A (221)-oriented surface of cubic silicon dicarbodiimide (#224) was studied in r2SCAN meta-GGA (remark: may be polar), where its surface formation energy equals 1.23 J/m2.
tetragonal SiC4H8Br4 (#114) was studied in r2SCAN meta-GGA, where its modulus of rigidity equals 3 GPa and its Young's modulus equals 8 GPa.
rhombohedral Ti5Ni3 (#166) was studied in r2SCAN+rVV10, where its volume per atom equals 14.3 Å³/atom.
Within r2SCAN meta-GGA, a (110)-oriented surface of hydrophilite (calcium chloride) is found to have a surface formation energy of 0.28 J/m2.